amorphous HfO2 with 6.7 OH per 100 Å² of surface, tetrakis(dimethylamido)hafnium adsorbed on a full inhibitor layer of ethanethiol (bound by EtSH + OH* → C2H5S* + H2O; 3.3 per nm²), at a gas pressure of 10 Pa, in a 1.19 nm² simulation cell by transition-state theory on ωB97M-V//r2SCAN+rVV10 (remark: not checked against measurements; one patch of a glass that a learned potential made; with estimated vibrations) → log10 of the fractional coverage of physisorbed or chemisorbed intact molecules in equilibrium with the gas at 250 °C, not counting reactions -13.0